Calculated properties

Task: estimate the rigid-ion Morse (force field) result for Mg2SiO4 (P-3m1) (+1.5% biaxial strain in the (0001) plane, other dimensions held).
Answer: strain energy per atom 3.370 meV atom⁻¹ and mean in-plane stress σ<sub>∥</sub> (positive = tensile) 3.203 GPa

Q: What does PET-OMat-S (machine-learned potential) give for Pb<sub>3</sub>O<sub>4</sub> (lead oxide) (#55) ((100) biaxial strain, ε<sub>∥</sub> = +1.5%, ε<sub>⊥</sub> = 0)?
A: The strain energy per atom is 3.075 meV atom⁻¹ and the mean in-plane stress σ<sub>∥</sub> (positive = tensile) is 1.745 GPa.

Task: estimate the PET-OMat-S (machine-learned potential) result for intermetallic WMn<sub>2</sub>Pt (#123) (uniaxially strained by +0.8% along [110]).
Answer: strain energy per atom 0.403 meV atom⁻¹ and uniaxial normal stress (compression negative) 1.051 GPa

Q: What does Stillinger-Weber (force field) give for Hg<sub>3</sub>ZnSTe<sub>3</sub> (#160) ((11-20) plane strained biaxially by -1.2%)?
A: The strain energy per atom is 1.958 meV atom⁻¹ and the mean in-plane stress σ<sub>∥</sub> (positive = tensile) is -0.867 GPa.

Task: estimate the r2SCAN result for Ga3AlN4 (P3m1) (+2.4% biaxial strain in the (0001) plane, other dimensions held).
Answer: strain energy per atom 18.98 meV atom⁻¹ and mean in-plane stress σ<sub>∥</sub> (positive = tensile) 10.98 GPa

Task: estimate the r2SCAN result for SiO<sub>2</sub> (#20) (shear strain of +3.6% between the [100] and [010] directions).
Answer: strain energy per atom 1.053 meV atom⁻¹ and shear stress σ<sub>s</sub> 0.682 GPa

Task: estimate the r2SCAN result for intermetallic Hf<sub>3</sub>Fe<sub>2</sub>Ni (#123) (ε = +3% along [100], all other strain components zero) (remark: doubtful).
Answer: strain energy per atom 12.65 meV atom⁻¹

Q: What does PBEsol give for In<sub>2</sub>O<sub>3</sub> (indium oxide) (#12) (uniaxially strained by -1.5% along [100])?
A: The strain energy per atom is 0.878 meV atom⁻¹ and the uniaxial normal stress (compression negative) is -1.568 GPa.